HSE06 gives a (112̄0)-oriented surface of GeHfO₃ (space group R3m) (slab thickness = 11.5 Å) an ionization energy of 6.22 eV. HISS gives a (001)-oriented surface of Sr₃Pd₂Ge₄ (space group C2/m) (slab thickness = 17.5 Å) a computed band gap of 0.00 eV. BLYP gives a (112̄0)-oriented surface of Pt₃Pd₂Zn₄ (space group P3̄m1) (slab thickness = 8.5 Å) a work function of 4.44 eV. SOGGA predicts that a neutral Ti_Ru center in Ti₃RuPd₄ (space group P4/mmm) (relative to the pure elements, supercell of 32 atoms) (remark: doubtful: it includes the strain energy of another functional's geometry) has a formation energy of 1.14 eV. r2SCAN+rVV10 gives TaMoS₃Te (space group P2/m) a density of states within about 0.4 eV of the Fermi level of 0.448 states/eV per atom. HSE06 predicts that a (010)-oriented surface of Sr₂ScBiO₆ (space group P2₁/c) (slab thickness = 8.7 Å) has a computed band gap of 2.66 eV. PET-OMAD-S (machine-learned potential) predicts that a Se_Te center in CuInSiTe₄ (space group I4̄) (site fraction 1/20) has a substitution energy of -0.45 eV. PET-OMAD-S (machine-learned potential) predicts that a (112̄0)-oriented surface of PdS (space group P6₃/mmc) (slab thickness = 9.0 Å) has a surface energy of 0.59 J/m2. EAM (force field) gives a (110)-oriented surface of AgCu₃ (space group P4/mmm) (slab thickness = 5.7 Å) a surface energy of 1.19 J/m2. HSE06 gives a neutral Te_Zn center (next to 1 S, 1 Se and 2 Te) in Zn₈SSeTe₆ (space group Pmm2) (relative to the pure elements, supercell of 32 atoms) (remark: doubtful: it includes the strain energy of another functional's geometry) a formation energy of 3.63 eV. HSEsol predicts that a (100)-oriented surface of Nb₃WMo₂ (space group Cmmm) (slab thickness = 4.5 Å) has a density of states within about 0.2 eV of the Fermi level of 0.840 states/eV per atom. r2SCAN+D4 predicts that a neutral V_Zn center (site 1 of 2) in Mg₂HgZn₂Se₅ (space group Cm) (30-atom simulation cell) (remark: doubtful: the moment doesn't fit the electron count, so bands are partly filled on this k-mesh) has a net spin moment of the cell of 1.556 μB and a largest spin moment on one atom of 0.238 μB.